DFT results

rhombohedral NdOF (R-3m) was studied in the Bethe-Salpeter equation for an X-ray absorption spectrum (on r²SCAN's bands), where its cross-section at the first peak of the F K edge by the Bethe-Salpeter equation equals 1.22 Mb.